DFT results

crystal  space group  case  functional  result
Cr10 Re1 W1  P-1, triclinic  +1% (001) biaxial strain  DFT (PBEsol)  electronic DOS in a window of about ±0.4 eV centered on the Fermi energy 0.890 states/eV per atom; E$_{strain}$ 3.834 meV atom⁻¹; direction-averaged in-plane stress σ$_{ip}$ (positive for tension) 4.994 GPa
SnMn2SeS2  C2/m  on the lattice of SnPt2SeS2  DFT (PBEsol)  electronic DOS in a window of about ±0.4 eV centered on the Fermi energy 0.591 states/eV per atom; degree of spin polarisation around E$_F$ -27.62 %; maximum atom-resolved spin moment 4.088 Bohr magnetons
Ge5Si3C6  Cm  +2% biaxial strain in the (001) plane, other dimensions held  DFT-LDA  electronic DOS in a window of about ±0.4 eV centered on the Fermi energy 0.088 states/eV per atom
MoZr5N5  C2/m  on the lattice of HfZr5N5  MS-B86bl  electronic DOS in a window of about ±0.4 eV centered on the Fermi energy 0.506 states/eV per atom